Computed values

With r2SCAN meta-GGA, we obtain for Pt2MoO7 [#14] a ρ_calc of 9.01 g/cm3, a decomposition energy ΔE_d (compound minus competing phases) of 38 meV per atom and a crystal binding energy relative to isolated atoms of 4.83 eV per atom.
With r2SCAN meta-GGA, we obtain for Mn5Si2B [#140] (remark: the magnetic order is undecided) a largest local moment of 2.77 μ_B, a saturation magnetisation μ_0M_s of 1.06 T, an abs(P(E_F)) of 3 % and a FM stabilisation energy against the most favourable competing order of -9.1 meV per magnetic atom.
With GGA-PBEsol, we obtain for Lu2VMnC3(20-1) surface [#8] a surface energy per unit area of 2.29 J m-2.
Calculations on Ca2MoCu [#63] with r2SCAN meta-GGA yield a net magnetic moment μ of 0.00 μB/atom.
With r2SCAN meta-GGA, we obtain for Ta7Re3Au [#107] a net magnetic moment μ of 0.00 μB/atom.
With r²SCAN+rVV10, we obtain for ScAlZrSe5 [#12] a heat of formation of -1.48 eV per atom.
Calculations on Ca5P3(110) surface [#63] with r²SCAN+rVV10 yield a work function of 2.13 eV.
Calculations on Hf2SnO6 [#29] with r²SCAN+rVV10 yield a heat of formation of -3.20 eV per atom.
Calculations on BaWC2 [#14] with r²SCAN+rVV10 yield a ρ_calc of 8.35 g/cm3, a decomposition energy ΔE_d (compound minus competing phases) of 68 meV per atom, a crystal binding energy relative to isolated atoms of 6.61 eV per atom and a N(E_F) of 0.14 per eV per atom.
Calculations on BeW2CN2 [#160] with r2SCAN meta-GGA yield an atomic volume of 9.4 A^3/atom.
Calculations on Mn3Al(10-10) surface [#194] with r2SCAN meta-GGA yield a work function of 4.29 eV.
Calculations on La2Er2In3Al [#42] with r2SCAN meta-GGA yield an atomic volume of 27.4 A^3/atom.
With r²SCAN+rVV10, we obtain for GeSbSe [Pnna] a net magnetic moment μ of 0.00 μB/atom.
With r²SCAN+rVV10, we obtain for Ti2WO7 [#4] an atomic volume of 10.9 A^3/atom.
With r2SCAN meta-GGA, we obtain for TiW3Fe4 [Im-3m] an atomic volume of 13.6 A^3/atom.
With r²SCAN+rVV10, we obtain for ZnNi3S4 [#36] a heat of formation of -0.55 eV per atom.